DFT results

r2SCAN+rVV10 run on HCl adsorbed on amorphous Si₃N₄ with 4.3 NH₂ and 4.3 NH per nm², coverage 0.86 per nm², intact (remark: one small patch, and a learned potential made the glass; the surface is metastable, as it has a lower form; at best metastable, as a reacted form is lower in r2SCAN+rVV10) finished: shortest nonbonded distance from adsorbate Cl to surface H = 2.73 Å, largest change in Cl-H bond length on adsorption = 0.006 Å
r2SCAN+rVV10 run on HfCp2Cl2 adsorbed on diamond(100)-(2×1), with one H on each dimer atom, coverage 0.99 per nm², intact finished: shortest nonbonded distance from adsorbate Cl to surface H = 2.88 Å, largest change in Hf-Cl bond length on adsorption = 0.015 Å
r2SCAN+rVV10 run on TiN(111) with 1 ML O on the next N sites, H on 1/3 of the O, and adsorbed SiH₂Cl₂, coverage 1.08 per nm², intact (remark: an idealized termination) finished: shortest nonbonded distance from adsorbate Cl to surface H = 2.62 Å, largest change in Si-Cl bond length on adsorption = 0.009 Å, largest change in Si-H bond length on adsorption = -0.002 Å
r2SCAN+rVV10 run on SiCl₄ on 1 ML H-capped Si(111) (one H atop each top Si), coverage 0.87 per nm², intact finished: shortest nonbonded distance from adsorbate Cl to surface H = 3.07 Å, largest change in Si-Cl bond length on adsorption = 0.002 Å